First-principles data

crystal  symmetry  theory  B0 [GPa]
Cd3Hg3S2Se4  #1  MACE-MPA-0 (machine-learned potential)  42